According to SevenNet-0 (machine-learned potential), the (11-20) surface of CaZnGe in P63/mmc (6.4 Å film) has a γ_surf of 0.85 J/m2.
At the r2SCAN level, the (100) surface of CrRu2 in C2/m (18.5 Å film) shows a mean distance to the closest neighbouring atom of 2.514 Å, a distance between the top and bottom atomic planes of the slab of 17.01 Å and a shortest interatomic distance d_min of 2.427 Å.
According to PBEsol, a neutral Rh-on-Hf antisite in HfTiMnRh in P4mm (32-atom cell) has a density of states within about 0.4 eV of the Fermi energy of 0.662 states/eV per atom.
According to r2SCAN+D3(BJ), a sheet of SnPtS2Se2 in Cm (1 layer) (remark: doubtful) has a conduction band minimum below the vacuum level of 4.60 eV.